CuMgPBr in #160; LDA; density of states within about 0.2 eV of the Fermi level 0.300 states/eV per atom; mean Fermi velocity 5.571 10⁵ m/s
YB6 in Pm-3m; LDA; density of states within about 0.2 eV of the Fermi level 0.118 states/eV per atom
ordered TiSe₀.₅S₀.₅ in #44; r²SCAN; density of states within about 0.2 eV of the Fermi level 0.175 states/eV per atom; mean Fermi velocity 2.471 10⁵ m/s
silver copper germanide AgCu₂Ge in #6, -3% axial strain in the [010] direction; RPBE; density of states within about 0.2 eV of the Fermi level 0.266 states/eV per atom